First-principles data

- Hf2PdSi2(1 0 0) surface (Immm), d_slab = 5.7 Å: r2SCAN+SOC (remark: doubtful: it includes the strain energy of another functional's geometry) surface energy σ 2.3 J/m2
- Ag2S6TeV3(10-10) surface (P-62m), d_slab = 4.7 Å: DFT (LDA) (remark: doubtful: it includes the strain energy of another functional's geometry) surface energy σ 1.3 J/m2
- InTeS2 (R-3m), (10-10) surface, 4.4 Å film: optB86b-vdW (remark: doubtful: it includes the strain energy of another functional's geometry) surface energy σ 0.5 J/m2
- ordered MgZr0.5Ti0.5(1 1 0) surface (P4mm), d_slab = 4.2 Å: SCAN+rVV10 (remark: doubtful: it includes the strain energy of another functional's geometry) surface energy σ 1.4 J/m2
- Cr2Fe(0 1 0) surface (Fmmm), d_slab = 9.7 Å: DFT-PBEsol surface energy σ 3.3 J/m2
- Br6Fr2Nb(1 1 0) surface (Fm-3m), d_slab = 3.8 Å: DFT-PBEsol surface energy σ 0.1 J/m2
- C4HfMoZr2(11-20) surface (R3m), d_slab = 4.8 Å: DFT-PBEsol surface energy σ 3.4 J/m2
- MgPd2Zr(1 1 0) surface (Fm-3m), d_slab = 4.6 Å: r2SCAN+D3(BJ)-ATM surface energy σ 1.6 J/m2
- Ba3Bi4In2(0 1 0) surface (C2/m), d_slab = 4.9 Å: PET-OMAD-S (machine-learned potential) surface energy σ 0.5 J/m2
- CeInPt(10-10) surface (P-62m), d_slab = 13.0 Å: DFT-PBEsol surface energy σ 1.5 J/m2
- AlIn3N3P(11-20) surface (P3m1), d_slab = 3.5 Å: CHGNet 0.3.0 (machine-learned potential) surface energy σ 0.4 J/m2
- rock-salt AgCl(0 0 1) surface, d_slab = 8.2 Å: MACE-MPA-0 (machine-learned potential) surface energy σ 0.2 J/m2